DFT results

* In7Sn2 (P-31m): r2SCAN (remark: doubtful) density of states within about 0.2 eV of the Fermi level 0.440 states/eV per atom
* B1 BaO, (110) biaxial strain, ε∥ = +1%, ε⊥ = 0: r2SCAN theoretical smallest direct gap 2.419 eV; vs measured: unstrained BaO (NaCl type, Fm-3m): smallest direct gap = 3.98 eV (single crystal, 2 K, direct gap at X point)
* CdZn3GeO6 (R3m): PBEsol0+SOC volume 11.5 Å³/atom
* InB3Sb2As2 (Amm2), -3% biaxial strain in the (001) plane: TM (remark: doubtful: it relaxed to a cell whose proportions differ from the given one's by over 8%) volume 18.0 Å³/atom
* MgSc2Hf (P4/mmm): r2SCAN theoretical band gap 0.00 eV
* CaMgS2 (P4/mmm): LDA elastic constant C13 31.36 GPa, elastic constant C33 158.1 GPa, elastic constant C44 39.94 GPa, Poisson's ratio (Hill average) 0.229, longitudinal speed of sound in a polycrystal 7.112 km/s, transverse speed of sound in a polycrystal 4.214 km/s
* Mo3B4 (Immm): PET-OMAD-S (machine-learned potential) lowest optical phonon at the zone centre (negative if imaginary) 138.4 cm⁻¹
* MgYAu2Zn2 (P-3m1): vdW-DF-C09 density of states within about 0.2 eV of the Fermi level 0.452 states/eV per atom
* HfTiNbPd (P4mm): PBEsol lowest optical phonon at the zone centre (negative if imaginary) 116.2 cm⁻¹, resistivity from phonons at 300 K (in the basal plane) 20.88 μΩ cm, resistivity from phonons at 300 K (along c) 31.84 μΩ cm, electron-phonon coupling constant λ 0.492, electrons' mean free path at 300 K 4.448 nm
* ordered Sn0.4Ge0.6 (C2/m): PET-OMAD-S (machine-learned potential) volume 27.2 Å³/atom
* Mn3V2O8 (P-1), on the lattice of Zn3V2O8: HSE06 net moment 1.15 μB/atom
* ZrTaSnSe6 (P3m1): HSE06 (remark: doubtful: it includes the strain energy of another functional's geometry) energy of formation -0.90 eV/atom
* ZrMoS4 (Pmmn): rVV10 density of states within about 0.4 eV of the Fermi level 0.603 states/eV per atom
* Ga5AlN2P4 (P3m1), (11-20) in-plane biaxial strain of +0.8%: PBEsol volume 17.3 Å³/atom
* In2Al2P3As (Pmm2): PBEsol lowest optical phonon at the zone centre (negative if imaginary) 54.47 cm⁻¹, mean lattice thermal conductivity at 300 K 19.90 W/(m K), mean lattice thermal conductivity at 300 K with a single isotope of each element 19.94 W/(m K)
* ThCr2Si2-type LaCo2P2, at a pressure of 6 GPa: r2SCAN+rVV10 theoretical band gap 0.00 eV; vs measured: LaCo2P2 (I4/mmm) at ambient pressure: band gap = 0 eV (a metal, no gap)
* ZrAgAl2 (P4/mmm): SCAN energy of formation -0.45 eV/atom
* Zr3Pt2RuZn3 (P-62m): PBEsol (remark: without LO-TO splitting) top optical phonon 221 cm-1
* KAuC2 (P42/mmc), (001) biaxial strain, ε∥ = +2.4%, ε⊥ = 0: PBEsol lowest optical phonon at the zone centre (negative if imaginary) 20.45 cm⁻¹, mean electronic relative permittivity 4.000, long-wavelength refractive index (mean over directions) 2.000, birefringence (extraordinary less ordinary index) -0.322
* SrInF6 (Fm-3m), constrained to the CaInF6 lattice: r2SCAN mean distance to the nearest neighbour 2.050 Å, mean distance from the Sr site to its 6 nearest neighbours 2.297 Å
* Ce2O2Te (P-3m1): MACE-MPA-0 (machine-learned potential) lowest optical phonon at the zone centre (negative if imaginary) 96.91 cm⁻¹
* Sr2TiSnO6 (C2/m): r2SCAN+D3(BJ)-ATM energy of formation -3.01 eV/atom
* alpha-AgGaO2, uniaxially strained by +3% along [1-100], zero transverse strain: HSE06 theoretical band gap 1.97 eV; vs measured: unstrained AgGaO2 (α, delafossite, R-3m): band gap = 2.38 eV
* MgZn5S3Se3 (P3m1): MACE-MPA-0 (machine-learned potential) elastic constant C44 20.06 GPa, Poisson's ratio (Hill average) 0.318, longitudinal speed of sound in a polycrystal 4.694 km/s, transverse speed of sound in a polycrystal 2.426 km/s, elastic Debye temperature 286.3 K
* NaS (C2/m): HSE06 lattice constant a 5.834 Å, lattice constant b 5.655 Å, lattice constant c 5.638 Å, density 2.156 g/cm³, mean distance to the nearest neighbour 2.481 Å, β of the conventional cell 114.2 °; vs measured: NaS (α, Na2O2 type, P-62m): density = 2.01 g/cm³
* MgSnCu3Ag (R3m): r2SCAN energy of formation -0.04 eV/atom
* PdNiGe2Si2 (R-3m), constrained to the CoNiGe2Si2 lattice: r2SCAN (remark: without LO-TO splitting) top optical phonon 354 cm-1
* In7SnPb (P312): HSE12s+SOC density of states within about 0.4 eV of the Fermi level 0.425 states/eV per atom, energy of mixing from In7Sn2 and In7Pb2 in the P-31m structure 2.135 meV/atom
* MgBeGe2P4 (I-4), -2% biaxial strain in the (110) plane: r2SCAN volume 19.2 Å³/atom
* HfFe5 (F-43m), at 5 GPa: LDA density of states within about 0.2 eV of the Fermi level 1.330 states/eV per atom, spin polarisation near the Fermi level -33.49 %, largest spin moment on one atom 2.527 μB
* NiInSn (I4/mmm): PBEsol volume 19.1 Å³/atom
* BaSrCdB2O6 (Cm): vdW-DF-C09 theoretical band gap 3.15 eV